Compound  Symmetry  System  Functional  Result
Si  Fd-3m  recoiling Si atom, bonded to 4 Si, 144-atom cell at 0 K, kicked along [-1 -0.52 -0.09], 43° from pointing at a bonded neighbour, on a line that passes 1.2 Å from the Si atom 3.7 Å ahead, one trajectory after a recoil of 35.7 eV  r²SCAN molecular dynamics  recoil atom kinetic energy after 3.62 fs 33.68 eV; recoil atom kinetic energy after 5.11 fs 31.93 eV; recoil atom kinetic energy after 7.42 fs 29.11 eV; recoil atom kinetic energy after 11.48 fs 26.94 eV; recoil atom kinetic energy after 16.51 fs 24.43 eV; recoil atom kinetic energy after 24.59 fs 6.74 eV
SiGe  F-43m  recoiling Si atom, bonded to 4 Ge, 144-atom cell at 0 K, kicked along [-1 1 0.2], 43° from pointing at a bonded neighbour, on a line that passes 0.5 Å from the Si atom 3.9 Å ahead, one trajectory after a recoil of 11.9 eV  r²SCAN molecular dynamics  recoil atom kinetic energy after 36.31 fs 4.36 eV; recoil atom kinetic energy after 55.95 fs 1.56 eV; recoil atom kinetic energy after 83.05 fs 0.50 eV; recoil atom kinetic energy after 122.8 fs 0.44 eV; recoil atom kinetic energy after 187.38 fs 0.05 eV; recoil atom kinetic energy after 276.81 fs 0.05 eV
Si3N4  -  N knock-on, β-Si3N4 structure, off the threefold axes, bonded to 3 Si, 182-atom cell at 0 K, kicked along [0.1 -0.05 -0.05 1], 38° from pointing at a bonded neighbour, on a line that passes 1.1 Å from the Si atom 1.4 Å ahead, one trajectory after a recoil of 20.6 eV  r²SCAN molecular dynamics  recoil atom kinetic energy after 27.45 fs 0.80 eV; recoil atom kinetic energy after 40.28 fs 0.20 eV; recoil atom kinetic energy after 57.82 fs 0.45 eV; recoil atom kinetic energy after 89.27 fs 0.33 eV; recoil atom kinetic energy after 131.37 fs 0.01 eV; recoil atom kinetic energy after 194.53 fs 0.13 eV
aluminum nitride (AlN)  P63mc, hexagonal  N knock-on, wurtzite structure, bonded to 4 Al, 192-atom cell at 0 K, kicked about 3° off the line of one of its bonds, towards that neighbour, 3° from pointing at a bonded neighbour, 71° from the c axis, on a line that passes 0.1 Å from the Al atom 1.9 Å ahead, one trajectory after a recoil of 39.1 eV  r²SCAN molecular dynamics  recoil atom kinetic energy after 26.35 fs 6.38 eV; recoil atom kinetic energy after 40.26 fs 0.23 eV; recoil atom kinetic energy after 58.84 fs 2.42 eV; recoil atom kinetic energy after 87.05 fs 0.68 eV; recoil atom kinetic energy after 132.45 fs 0.13 eV; recoil atom kinetic energy after 194.77 fs 0.13 eV